With r²SCAN+rVV10 on r²SCAN geometries, we obtain for the recoil ejection of SiH from the surface of 4H-SiC(0001) (H-covered, one H atop each uppermost Si) (kick 25° from the outward normal at a random open azimuth to the group SiH as a whole, which has 3 Si-C bonds to the surface and whose Si lies 1.49 Å below the highest atom, 0.98 nm² cell at 0 K) (remark: not checked against measurements) an unrelaxed binding energy of SiH (cost of removal as a neutral unit, all atoms fixed) of 10.50 eV. Calculations on the recoil ejection of SiH3 from the surface of Si(110), with one H on each top Si atom, then modified (added H: 6.4 per nm²) (kick along the outward normal to the group SiH3 as a whole, which has 1 Si-Si bond to the surface and whose Si lies 1.36 Å below the highest atom, 1.25 nm² cell at 0 K) with RPBE on r²SCAN geometries (remark: the same calculation in r2SCAN missed its lab check on differences between elements' cohesive energies) yield an unrelaxed binding energy of SiH3 (cost of removal as a neutral unit, all atoms fixed) of 2.86 eV. With RPBE on r²SCAN geometries, we obtain for the recoil ejection of Cu from the surface of bare Cu(110) slab (kick 50° from the outward normal at a random open azimuth to the Cu atom, which has 7 Cu-Cu bonds to the surface and is outermost, 0.72 nm² cell at 0 K) (remark: the same calculation in r2SCAN missed its lab check on differences between elements' cohesive energies) a neutral Cu removal energy at frozen geometry of 3.17 eV. With RPBE on r²SCAN geometries, we obtain for the recoil ejection of Si(CH3)3 from the surface of amorphous SiO2 functionalized with 2.1 trimethylsilyloxy and 2.1 OH groups per nm² (kick along the outward normal to the group Si(CH3)3 as a whole, which has 1 Si-O bond to the surface and whose Si lies 2.09 Å below the highest atom, 1.45 nm² cell at 0 K) (remark: not checked against measurements; a learned potential made the glass) an unrelaxed binding energy of Si(CH3)3 (cost of removal as a neutral unit, all atoms fixed) of 5.29 eV. With r²SCAN, we obtain for the recoil ejection of SiCl2 from the surface of NH2/NH-terminated a-Si3N4, reconstructed, then dosed with HCl at 6.9 nm⁻² (kick along the outward normal to the group SiCl2 as a whole, which has 2 Si-N bonds to the surface and whose Si lies 4.09 Å below the highest atom, 1.16 nm² cell at 0 K) (remark: not checked against measurements; a learned potential made the glass) an unrelaxed binding energy of SiCl2 (cost of removal as a neutral unit, all atoms fixed) of 8.35 eV. Calculations on the recoil ejection of AlF from the surface of rearranged form of amorphous Al2O3 with F, then modified (O replaced by 2 F: 0.9 per nm²) (kick along the outward normal to the group AlF as a whole with ligands that it shared with its neighbours, which has 3 Al-O, 1 Al-F and 1 F-Al bonds to the surface and whose Al lies 3.95 Å below the highest atom, 1.11 nm² cell at 0 K) with PBEsol on r²SCAN geometries (remark: not checked against measurements; a learned potential made the glass) yield an unrelaxed binding energy of AlF (cost of removal as a neutral unit, all atoms fixed) of 13.44 eV. With PBEsol on r²SCAN geometries, we obtain for the recoil ejection of H2O from the surface of surface of amorphous HfO2, initially bare, with 5.0 HBr per nm² added (kick along the outward normal to the group H2O as a whole, which has 1 O-Hf bond to the surface and whose O lies 3.60 Å below the highest atom, 1.19 nm² cell at 0 K) (remark: not checked against measurements; a learned potential made the glass) an unrelaxed binding energy of H2O (cost of removal as a neutral unit, all atoms fixed) of 1.54 eV. Calculations on the recoil ejection of F from the surface of fluorinated monoclinic ZrO2(-111), with 18.0 F per nm² (kick along the outward normal to the F atom, which has 2 F-Zr bonds to the surface and lies 0.86 Å below the highest atom, 1.33 nm² cell at 0 K) with RPBE on r²SCAN geometries (remark: not checked against measurements) yield a neutral F removal energy at frozen geometry of 6.37 eV. Calculations on the recoil ejection of ZnF from the surface of initially bare wurtzite ZnO(10-10), then modified (O replaced by 2 F: 6.0 per nm²) (kick along the outward normal to the group ZnF as a whole with ligands that it shared with its neighbours, which has 1 Zn-O, 2 Zn-F and 1 F-Zn bonds to the surface and whose Zn lies 0.75 Å below the highest atom, 1.34 nm² cell at 0 K) with PBEsol on r²SCAN geometries (remark: not checked against measurements) yield an unrelaxed binding energy of ZnF (cost of removal as a neutral unit, all atoms fixed) of 8.02 eV. With RPBE on r²SCAN geometries, we obtain for the recoil ejection of O from the surface of unterminated rutile SnO2(110) (kick 25° from the outward normal at a random open azimuth to the O atom, which has 2 O-Sn bonds to the surface and is outermost, 1.29 nm² cell at 0 K) (remark: not checked against measurements; not converged with the k-mesh) a neutral O removal energy at frozen geometry of 4.88 eV. With r²SCAN, we obtain for the recoil ejection of TiF from the surface of fluorinated anatase TiO2(001), with 4.7 terminal F per nm² (kick along the outward normal to the group TiF as a whole, which has 4 Ti-O bonds to the surface and whose Ti lies 1.45 Å below the highest atom, 1.28 nm² cell at 0 K) (remark: not checked against measurements) an unrelaxed binding energy of TiF (cost of removal as a neutral unit, all atoms fixed) of 16.64 eV.